MgInH5 [Immm] was studied in RPA@r2SCAN, where its heat of formation equals 0.16 eV/atom.
CdHgZn2Te4 [Cm] was studied in PET-OMat-S (machine-learned potential), where its heat of formation equals -0.37 eV/atom.
Within GGA-PBEsol, Ag2CuPtSn2 [Immm, no. 71] is found to have a heat of formation of -0.11 eV/atom.
As2ILaO4 [P4/mmm, no. 123] was studied in HSE (remark: doubtful: it includes the strain energy of another functional's geometry), where its heat of formation equals -1.58 eV/atom.
MnPt2Ga [Fm-3m] was studied in HSE (remark: doubtful: it includes the strain energy of another functional's geometry), where its heat of formation equals -0.77 eV/atom.
Pb4Se2Sn3Te5 [R3m, no. 160] was studied in r²SCAN, where its heat of formation equals -0.45 eV/atom.
Within HSE, Ta5W2 [R-3m] is found to have a heat of formation of -0.07 eV/atom.
Al3Cu5Ir4 [P3m1, no. 156] was studied in HSE, where its heat of formation equals -0.30 eV/atom.
Within PET-OMAD-S (machine-learned potential), Bi3In3Pd [I4mm, no. 107] is found to have a heat of formation of -0.08 eV/atom.
Al5Pt4Mn [P4/mmm] was studied in BEEF-vdW (remark: doubtful: it includes the strain energy of another functional's geometry), where its heat of formation equals -0.76 eV/atom.
CsRbWO4 [I-4] was studied in SCAN+rVV10, where its heat of formation equals -2.29 eV/atom.
In the lab, As4S4 (realgar, P21/c) shows a formation enthalpy of -33.533 kcal/mol, or -0.18177 eV/atom (298 K). AsS [P6_3/mmc, no. 194] was studied in rev-vdW-DF2, where its heat of formation equals 0.16 eV/atom.
AlS4SrV [P4/nbm, no. 125] was studied in GGA-PBEsol, where its heat of formation equals -1.26 eV/atom.
Within PET-OMAD-S (machine-learned potential), CsGaSe3 [Cc] is found to have a heat of formation of -0.77 eV/atom.
Au4BaSb2 [R-3m, no. 166] was studied in BEEF-vdW (remark: doubtful: it includes the strain energy of another functional's geometry), where its heat of formation equals -0.34 eV/atom.
HgTe3Zn2 [Cc, no. 9] was studied in PET-OMat-S (machine-learned potential), where its heat of formation equals -0.36 eV/atom.
Ge2RuTa2 [P4/mbm, no. 127] was studied in r2SCAN+SOC, where its heat of formation equals -0.24 eV/atom.
Within r²SCAN, C4Hf3NV2 [R3m, no. 160] is found to have a heat of formation of -0.99 eV/atom.
GePd3SiTi [P-6m2, no. 187] was studied in mBEEF (remark: doubtful: it includes the strain energy of another functional's geometry), where its heat of formation equals -0.49 eV/atom.
Within GGA-PBEsol, Mo3Mn5 [P4/mmm] is found to have a heat of formation of 0.12 eV/atom.
Within PET-OMAD-S (machine-learned potential), Sn3SSeTe [Imm2] is found to have a heat of formation of -0.37 eV/atom.
Within MS1, ordered Sn0.5Si0.125Ge0.375 [R3m, no. 160] is found to have a heat of formation of 0.13 eV/atom.
Br5In2K3 [I4/mmm, no. 139] was studied in MACE-MPA-0 (machine-learned potential), where its heat of formation equals -1.46 eV/atom.
HfSi3Ti2 [C2, no. 5] was studied in DFT-LDA (remark: doubtful: it includes the strain energy of another functional's geometry), where its heat of formation equals -0.84 eV/atom.